Computed values

1. Mg3CdTe4 (P-43m), N on Te's site, an ordered alloy: DD-RSH-CAM distance between N and its nearest neighbor Te in the +3 charge state 2.06 Å, N displacement from the ideal lattice site, charge state +3 0.97 Å, distance between N and its nearest neighbor Mg in the +1 charge state 2.08 Å, N displacement from the ideal lattice site, charge state +1 1.27 Å, distance between N and its nearest neighbor Mg in the 0 charge state 2.04 Å, N displacement from the ideal lattice site, charge state 0 0.65 Å